{"compound": "La6As2PSb3", "space_group": "C2/m", "method": "MS2", "remark": "doubtful: it includes the strain energy of another functional's geometry", "ΔE_mix vs. R-3m La2AsSb and R-3m La2PSb [meV atom⁻¹]": 0.928}